Task: estimate the r²SCAN result for La5Sc4Ag4 (I4/m, tetragonal).
Answer: DOS at the Fermi level 0.81 per eV per atom

Q: What does HSE give for Cs6AuH3Br2 (C2/m, monoclinic)?
A: The calculated electronic band gap is 3.2 eV.

Q: What does r²SCAN give for TiTaCo (Fmmm, orthorhombic)?
A: The magnetic moment is 0.1 μB per atom.

Task: estimate the r²SCAN result for Y10Ga3Bi3 (P-62m).
Answer: nearest-neighbour bond length d(Y–Ga) 3.03 Å, nearest-neighbour bond length d(Y–Bi) 3.06 Å and shortest Y–Y distance 3.11 Å

Task: estimate the r²SCAN result for NaMg2In2Cl7 (C2/m, monoclinic).
Answer: E_g (r2SCAN, no SOC) 3.67 eV

Task: estimate the r²SCAN result for NaBaIrH6 (F-43m, cubic).
Answer: volume per atom 13 Å3/atom

Q: What does r²SCAN give for SrCaW2O8 (I-4m2, tetragonal)?
A: The E(VB) − E(VB−1) is 0.00 eV.

Q: What does r²SCAN give for Ni5Ir (P4/mmm, tetragonal)?
A: The volume per atom is 11 Å3/atom.